Simulation summary

Mn-Co-Ga compound MnCo3Ga4 (space group P4/mmm, tetragonal) by DFT (PBEsol) => plasma energy (carriers by spin, majority) 3.2 eV, states at Fermi level (carriers by spin, majority) 0.20 per eV per atom, electron phonon coupling lambda (carriers by spin, majority) 0.20, transport electron phonon coupling (carriers by spin, majority) 0.15, plasma energy (carriers by spin, minority) 2.1 eV, states at Fermi level (carriers by spin, minority) 0.18 per eV per atom
ScZr3N4 (space group Pm-3m) by DFT (r2SCAN) => plasma energy 7.7 eV, root mean square Fermi speed 0.98 ×10⁶ m/s, coupling weighted logarithmic mean phonon energy 35 meV, coupling weighted root mean square phonon energy 43 meV, lambda times mean square phonon energy 1100 meV², phonon energy below which half of lambda lies 32 meV
Sr-Ca-Mg compound Sr2Ca2Mg (space group I4/mmm, tetragonal) by DFT (r2SCAN) => plasma energy 3.6 eV, root mean square Fermi speed 0.42 ×10⁶ m/s, coupling weighted logarithmic mean phonon energy 10 meV, coupling weighted root mean square phonon energy 13 meV, lambda times mean square phonon energy 43 meV², phonon energy below which half of lambda lies 12 meV
Ti5Ru4Rh (space group P4/mmm) by DFT (r2SCAN) => plasma energy 3.9 eV, root mean square Fermi speed 0.46 ×10⁶ m/s, coupling weighted logarithmic mean phonon energy 19 meV, coupling weighted root mean square phonon energy 23 meV, lambda times mean square phonon energy 170 meV², phonon energy below which half of lambda lies 20 meV
niobium aluminum carbide Nb4AlC3 (space group P63/mmc, hexagonal) by DFT (r2SCAN) => plasma energy (a) 3.4 eV, plasma energy (c) 2.1 eV
copper zinc germanide Cu6ZnGe (space group P-6m2, hexagonal) by DFT (r2SCAN) => plasma energy (a) 6.5 eV, plasma energy (c) 8.0 eV
W3Mo (space group Immm) by DFT (r2SCAN) => plasma energy 7.5 eV, root mean square Fermi speed 0.91 ×10⁶ m/s, states of both spins at Fermi level 0.42 per eV per atom, electron phonon coupling lambda 0.29, transport electron phonon coupling 0.28, phonon energy below which half of the transport coupling lies 21 meV
La2MgNi2 (space group P4/mbm) by DFT (r2SCAN) => plasma energy (a) 3.1 eV, plasma energy (c) 3.6 eV